Simulation summary

- orthorhombic Sn₄Co₂PdNi (Amm2, #38): HSE06 average DOS within approximately ±0.2 eV of the Fermi level 0.394 states/eV per atom
- tetragonal Ga₅N₃As₂ (I4/mmm, #139): r2SCAN average DOS within approximately ±0.2 eV of the Fermi level 0.310 states/eV per atom
- tetragonal Ba₆InAu (I4/mmm, #139): r2SCAN-L average DOS within approximately ±0.2 eV of the Fermi level 1.042 states/eV per atom
- monoclinic Pd₃Fe₂Co (Cm, #8): BEEF-vdW average DOS within approximately ±0.2 eV of the Fermi level 0.785 states/eV per atom, spin polarisation near the Fermi level -65.62 %, highest spin magnetic moment among all atomic sites 2.871 μB
- tetragonal YFe₂Al₂ (I4/mmm, #139): r2SCAN average DOS within approximately ±0.2 eV of the Fermi level 0.748 states/eV per atom, spin polarisation near the Fermi level -24.37 %, arithmetic mean of the Voigt and Reuss shear moduli 41.59 GPa, E_Hill 107.9 GPa, second-order elastic constant C11 118.4 GPa, second-order elastic constant C12 68.58 GPa
- tetragonal yttrium dicarbide (I4/mmm, #139), shear strain of +5.4% between the [100] and [001] directions: LDA average DOS within approximately ±0.2 eV of the Fermi level 0.262 states/eV per atom, average v_F 9.109 10⁵ m/s
- 1T-titanium diselenide: r2SCAN+rVV10 average DOS within approximately ±0.2 eV of the Fermi level 0.232 states/eV per atom, average v_F 3.287 10⁵ m/s
- orthorhombic MnAu₅ (Cmmm, #65): BEEF-vdW average DOS within approximately ±0.2 eV of the Fermi level 0.375 states/eV per atom, spin polarisation near the Fermi level -25.46 %, highest spin magnetic moment among all atomic sites 4.049 μB
- orthorhombic Nb₂Ni (Fmmm, #69), constrained to the Nb₂Pd lattice: HSE06 average DOS within approximately ±0.2 eV of the Fermi level 0.681 states/eV per atom, average v_F 5.358 10⁵ m/s
- orthorhombic Nb₂TaVGe₂ (Immm, #71), constrained to the Zr₂TaVGe₂ lattice: SG4 average DOS within approximately ±0.2 eV of the Fermi level 0.670 states/eV per atom
- tetragonal PtNi₄Al₅ (P4/m, #83), -3% (001) biaxial strain, out-of-plane dimension fixed: PBEsol average DOS within approximately ±0.2 eV of the Fermi level 0.385 states/eV per atom, ΔE vs. the undeformed cell 28.75 meV per atom, average in-plane stress (tensile positive) -13.18 GPa
- cubic CmO₂ (Fm3̄m, #225): EV93 (remark: doubtful) average DOS within approximately ±0.2 eV of the Fermi level 0.674 states/eV per atom, average v_F 1.954 10⁵ m/s, spin polarisation near the Fermi level 100 %